DFT results

praseodymium borate in Pnma, orthorhombic, point defect $\mathrm{Cl_{O}}$, 4c site at fractional coordinates (0.1, 0.25, 0.57), growth optimized for forming this defect / r²SCAN with HSE06 band edges / defect formation energy with E$_F$ halfway between the VBM and CBM 1.78 eV